First-principles data

According to SevenNet-l3i5 (machine-learned potential), HfSn3Ge2Si2O16 (space group C2) has a B0 of 181 GPa.
At the MACE-MPA-0+D3(BJ) (machine-learned potential) level, Sb2SSeTe (space group R3m, rhombohedral) shows a B0 of 44 GPa.
At the DFT-LDA level, GaCu2BSe4 (space group I-4, tetragonal) shows a B0 of 92 GPa.
At the PET-MAD-S 1.6 (machine-learned potential) level, zinc-blende Si0.5Ge0.5 shows a B0 of 78 GPa.
At the MACE-MPA-0 (machine-learned potential) level, MoW2Nb3 (space group P3m1, trigonal) shows a B0 of 270 GPa.
According to PET-OMat-S (machine-learned potential), WSiC2 (space group P63mc) has a B0 of 216 GPa.
According to SevenNet-0 (machine-learned potential), NbRuO4 (space group Cmmm, orthorhombic) has a B0 of 219 GPa.
At the MACE-MPA-0 (machine-learned potential) level, Cu2MoTi (space group Pmn2_1, orthorhombic) shows a B0 of 154 GPa.
At the GFN1-xTB (tight binding) level, ordered In0.125Ga0.125Al0.75P0.75As0.25 (space group Cm, monoclinic) shows a B0 of 68 GPa.
At the SevenNet-0 (machine-learned potential) level, ordered SrHf0.5Ti0.5O3 (space group Fm-3m, cubic) shows a B0 of 169 GPa.
At the PET-OMAD-S (machine-learned potential) level, TiIn2MgN4 (space group P-6m2, hexagonal) shows a B0 of 153 GPa.
According to DFT (PBEsol), In2Cu3ScO6 (space group C2/m, monoclinic) has a B0 of 137 GPa.